Computed values

## Ac4AsS3 (space group R-3m)
r2SCAN results
plasma energy (minimum over polarisation directions): 4.41 eV
ratio of the second-largest to the largest principal plasma energy: 1
solar absorption efficiency of a flat surface: 44 %
daylight transmittance at a film thickness of 200 nm: 7 %
plasmonic quality factor −ε1/ε2 at 555 nm: 0.00
reflectance (555 nm): 7 %

## Hg2GaTe3I (space group P21)
r2SCAN+rVV10 results
shear modulus μ: 12 GPa
modulus of elasticity in tension: 32 GPa

## YNbCo2Sb2 (space group P-4m2)
r2SCAN results
bulk modulus B: 133 GPa

## Ba2GeSb2P2 (space group I212121)
r2SCANh results
magnetic moment: 0.00 Bohr magnetons per atom

## CuGaGe2P4 (space group P-42m)
r2SCAN+rVV10 results
computed VBM–CBM gap: 0.22 eV

## ordered Mg0.5Cd0.5P2 (space group F222), carriers: holes, per-atom: 0.1
r2SCAN results
superconducting critical temperature Tc at a hole concentration of 0.1 per atom in r2SCAN: 6.4 K
anisotropic Tc at a doping of 0.1 holes per atom (r2SCAN): 6.9 K
λ (r2SCAN, 0.1 holes/atom): 0.78
r2SCAN ωln for hole doping of 0.1 per atom: 13.6 meV

## Ba4YN3 (space group R-3m)
r2SCAN results
computed VBM–CBM gap: 0.00 eV

## PbGeO4 (space group I41/a)
r2SCAN results
magnetic moment: 0.00 Bohr magnetons per atom

## NdHf3S6(131) slab (space group C2/m)
r2SCAN+rVV10 results
surface formation energy: 0.69 J/m²

## α-Y2Si2O7
r2SCAN results
mean free path above which phonons carry half of the heat at 300 K (Boltzmann transport, r²SCAN): 8.5 nm
τ_4ph⁻¹/τ_tot⁻¹ for heat-carrying modes (r2SCAN-BTE, T = 300 K): 9.0 %

## YNbO3 (space group Pca21)
an independent-particle absorption spectrum (r2SCAN, shifted to HSE06's gap) results
computed absorption onset relative to the band gap: 0.02 eV
birefringence at a wavelength of 589 nm: 1.172
n(589 nm): 2.88

## Y2Zr3Rh2 (space group C2/c)
r2SCAN results
theoretical density: 6.71 g/cm³
energy relative to the most stable decomposition products: 105 meV per atom
E_coh: 5.64 eV/atom
DOS(EF): 1.00 per eV per atom